When the second transition state in the aqueous cleavage of the Ga-O bond of Ga(OH)2(H2O)-OIn(OH)2(H2O) (a cluster model of an oxide of In, Ga, Zn or Sn, such as IGZO or ITO) by H3PO4 (3 further explicit waters, etchant at 1 mol/L, a path on which the metal first binds the new group; at this point: Ga-O breaks) is calculated with B3LYP-D4/C-PCM, the length of the Ga–O bond to the leaving group is 2.789 angstrom and the imaginary frequency (absolute value) is 81 1/cm. We ran ωB97X-D3(BJ) on gaseous GaOF⁻ (doublet, anion of: fluorooxogallium) and found that its Ga-O internuclear distance is 1.724 angstrom, its Ga-F internuclear distance is 1.853 angstrom and its fluorine–gallium–oxygen angle is 126 degrees. When the intermediate in the aqueous cleavage of the Ga-O bond of GaF2(H2O)-OGa(OH)2(H2O) (a cluster model of Ga2O3) by HF with H3O⁺ (3 further explicit waters, etchant at 1 mol/L, its parts already together, a path on which the metal first binds the new group; at this point: with the bond whole and a new group other than water on the metal) is calculated with B3LYP-D4/C-PCM, the length of the Ga–O bond to the leaving group is 1.923 angstrom. We ran B3LYP-D4/C-PCM on the first transition state in the aqueous cleavage of the Ga-O bond of Ga(OH)2(H2O)-OGa(OH)2(H2O) (a cluster model of Ga2O3) by HO2⁻ (keeping its O-O bond) (3 further explicit waters, etchant at 1 mol/L, a path on which the metal first binds the new group; at this point: Ga-O forms) and found that its length of the Ga–O bond to the leaving group is 1.821 angstrom, its imaginary frequency (absolute value) is 31 1/cm, its internuclear distance of the nascent Ga–O bond is 3.179 angstrom and its attack angle relative to the bond to the leaving group is 90 degrees. We ran PBE0-D3(BJ) on gaseous Ga(OH) and found that its Ga-O internuclear separation (center-ligand) is 1.805 angstrom, its intrinsic atomic orbital partial charge on the central gallium is 0.48 e and its central-atom Ga charge from Bader charge analysis is 0.70 e. When the transition state in the aqueous cleavage of the Ga-O bond of Ga(OH)2(H2O)-OSn(OH)3 (a cluster model of an oxide of In, Ga, Zn or Sn, such as IGZO or ITO) by OH⁻ (3 further explicit waters, etchant at 1 mol/L, hydrolysis; at this point: Ga-O breaks) is calculated with B3LYP-D4/C-PCM, the length of the Ga–O bond to the leaving group is 2.694 angstrom and the imaginary frequency (absolute value) is 45 1/cm. When the intermediate in the aqueous cleavage of the Ga-O bond of Ga(OH)2(H2O)-OSn(OH)3 (a cluster model of an oxide of In, Ga, Zn or Sn, such as IGZO or ITO) by H2O2 (keeping its O-O bond) (3 further explicit waters, etchant at 1 mol/L, a path on which the metal first binds the new group; at this point: with the bond whole and a new group other than water on the metal) is calculated with B3LYP-D4/C-PCM, the length of the Ga–O bond to the leaving group is 1.915 angstrom. When the transition state in the aqueous cleavage of the Ga-O bond of GaF2(H2O)-OGa(OH)2(H2O) (a cluster model of Ga2O3) by water (3 further explicit waters, in pure water, hydrolysis; at this point: Ga-O breaks) is calculated with B3LYP-D4/C-PCM, the length of the Ga–O bond to the leaving group is 3.004 angstrom and the imaginary frequency (absolute value) is 84 1/cm.